hexagonal ZrNiAl (space group P-62m), (10-10) slab, 17.8 Å slab
functional: PBEsol
WF: 3.75 eV

LiThNSe (space group R-3m), Cd substituting for Li, 1 in 8
functional: r2SCAN
unit-cell edge length a: 4.088 angstrom
lattice parameter c: 32.37 angstrom
doped-site bond distance d_avg, averaged over the 7 nearest neighbours: 2.802 angstrom
change in cell volume per atom: 2.100 %

CrN2 (space group P63/mmc)
functional: DD-r²SCANH
theoretical maximum bandgap in the neighbourhood of the Fermi energy: 0.854 eV
theoretical gap between the highest occupied and lowest unoccupied levels: 0.854 eV

hexagonal CrFeAs (space group P-62m), chromium-site nickel, substitution level 1/9
functional: HSE06
remark: not the ground state
electronic density of states near the Fermi level (within about 0.4 eV): 0.233 states/eV per atom
spin polarization near the Fermi level: -6.58 %
net μ_spin per cell: 43.22 μ_B
maximum local spin moment: 3.201 μ_B

orthorhombic palladium ditelluride (space group Pnma), neutral palladium vacancy, 24-atom supercell, Te-rich conditions
functional: PBEsol
E_form: 0.48 eV

cubic CaPt4Ag (space group F-43m), neutral hydrogen at an interstitial site, 24-atom supercell
functional: BEEF-vdW
electronic density of states near the Fermi level (within about 0.4 eV): 0.530 states/eV per atom

orthorhombic V5Ru6Zn (space group Cmmm), (010) slab, 12.6 Å slab
functional: PET-MAD-S 1.6 (machine-learned potential)
surface energy per unit area: 2.69 J/m²

tetragonal ReGaSi (space group P4/nmm), (110) slab, 11.2 Å slab
functional: r2SCAN
mean nearest-neighbour distance: 2.530 angstrom
height difference between the highest and lowest nuclei in the film: 9.319 angstrom
min. internuclear distance: 2.445 angstrom